Calculated properties

amorphous MoO3 with 4.1 OH per nm² (a model of molybdenum's native oxide), reaction MoCl5 → MoCl4* + Cl* at a full inhibitor layer of 3-hexyne (bound by hexyne + H* → C6H11*; 2.7 per nm²), 1.46 nm² cell by rev-vdW-DF2//r2SCAN+rVV10 (remark: not checked against measurements; a product has no bond to the surface, and might desorb; a surface atom is drawn up, over an unknown barrier; may be too low, as electrons probably enter the slab's coarsely sampled conduction band; one patch of a glass that a learned potential made) → reaction energy (from the separated reactants to the adsorbed products) -1.65 eV
bare TiN(100), reaction IMe → C5H7N2* + H* (by C-H scission, on the surface's metal atoms; IMe = 1,3-dimethylimidazol-2-ylidene), 1.16 nm² cell by optB88-vdW//r2SCAN+rVV10 (remark: not checked against measurements) → reaction energy (from the separated reactants to the adsorbed products) -1.26 eV
baddeleyite-type HfO2, Hf-site Mn, charge +2, spin 5/2, about C1 symmetry, nucleus: Hf with 7 O at 2.02 to 2.29 Å, 3.89 Å from the atom with the most spin by r2SCAN on HSE06 geometries → net spin on the atom (in its Voronoi cell) -0.020 electrons
amorphous InGaZnO_x (In/Ga/Zn molar ratio 1/3/6), Zn atom (bonded to 4 O; 3.50 Å from the defect) at an O vacancy (charge 0; the missing O was bonded to 1 In, 1 Ga and 1 Zn; nearest metals Ga at 1.7 Å, In at 1.8 Å, Zn at 2.5 Å, Zn at 3.3 Å and Zn at 3.5 Å) by DFT (r2SCAN) (remark: such values missed their lab check; a learned potential made the glass) → quadrupole coupling C_Q of ⁶⁷Zn 22.8 MHz, field-gradient asymmetry η 0.40